Computed values

r2SCAN+rVV10 gives the etch step (*Ge)(*GeH)2GeH + HCl(g) → (*GeH)2GeHCl + *GeH (HCl breaking the Ge-Ge back bond) on hydrogen-terminated germanium (110) with one Ge-H bond per top-layer atom (lateral cell size: 1.36 nm²) a ZPE correction to the activation energy from the adsorbed state of -0.05 eV, a zero-point vibrational energy (ZPVE) contribution to the transition state energy relative to isolated reactants of -0.03 eV, a zero-point contribution to the adsorption energy of the reactant of 0.02 eV and a ΔZPE_rxn (separated reactants → product) of 0.05 eV.